Computed values

- α-Al$_{2}$O$_{3}$, pair made of an Y-on-Al substitution and a Cl-on-O substitution, charge +2, spin 1/2, about C1 symmetry, nucleus: Al with 5 O at 1.78 to 2.02 Å, 2.37 Å from the atom with the most spin: DD-PBE0 on HSE06 geometries (remark: the isotropic part lacks core polarization) isotropic ²⁷Al hyperfine coupling a -16.3 MHz, axial ²⁷Al hyperfine coupling b (A∥ = a + 2b) 0.38 MHz
- an O vacancy near the interface of HfO2/SiO2 on Si(001), 0.4 Å into the amorphous SiO2 from interface 3, the second interface of SiO2 with HfO2, at a site bonded to 2 Hf + 1 Si: r²SCAN (remark: one site in one model; not converged with the cell's size; the same calculation in HSE06 missed its lab check) effective correlation energy U (charge +1) -2.31 eV